Calculated properties

binary-encounter-Bethe (BEB) theory on G0W0 levels//ωB97X-D3(BJ) predicts that gaseous TaCl4(NiPr2) (name: tetrachloro(diisopropylamido)tantalum) (remark: not checked against measurements) has a total electron ionization (EI) cross-section maximum of 37.7 Å² and an electron energy E_max at peak ionization cross section of 71 eV.
ωB97X-D3(BJ) gives the product complex of the gas-phase ligand exchange Ti(N(CH3)2)2Cl2 + Zn(C2H5)2 → Ti(N(CH3)2)2(C2H5)Cl + Zn(C2H5)Cl (singlet) a r_Zn–Cl (bond formed during the reaction) of 2.37 Å and a zinc-chlorine bond order from Mayer analysis for the bond that the reaction forms of 0.53.
DD-RSH-CAM predicts that the silver interstitial in ordered Ga₀.₇₅Al₀.₂₅P (space group P4̄3m) (an ordered alloy) (remark: a lower state may be missing; this method missed its lab check) has a max. stable charge state q of 1 e and a minimum stable charge q_min of -1 e.
r²SCAN+rVV10 gives a Ti atom (in C12H21O5Ti; bonded to 2 O and 3 C, and to O of the surface) of the adsorbed product of the step O-Ti(C5Me5)(OMe)2* + O3 → O-Ti(OMe)2(C5Me5O3)* (earlier: Ti(C5Me5)(OMe)3 binds at O-H and loses OMe as MeOH) on α-cristobalite SiO₂(101) surface with 4.9 single silanol groups per nm² (coverage 0.61 per nm²) (remark: the product may have lower forms) a Ti-O bond distance of 1.83 Å, a smallest bonded Ti–C distance of 2.18 Å, a length of the longest titanium–carbon bond of 2.65 Å, an adsorbate–substrate bond distance d(Ti–O) of 1.82 Å and a vertical position with respect to the top non-H surface atom prior to adsorption of 1.5 Å.